According to r²SCAN, Y₃Cu₂Ga (space group No. 164) has a mean Bader basin volume (Y) of 16.8 Å³, a mean Bader basin volume (Cu) of 24.8 Å³ and a mean Bader basin volume (Ga) of 29.1 Å³.
At the r2SCAN+rVV10 level, K2ReBr4F2 (space group C2/m) shows a hole mass (at 17° from the normal to the bc plane) of 2.1 m_e, a hole mass (along b) of 4.8 m_e and a hole mass (at 17° from c) of 5.5 m_e.
According to r²SCAN, recoil-free γ-ray resonance absorption by tin-119 in Sr₂Ir₃PtSn₄ (space group No. 115) has a mean isomer shift against CaSnO3 or SnO2 of 1.61 mm/s.
According to r²SCAN, MgO (space group No. 72) has a distance to the next valence band of 0.39 eV.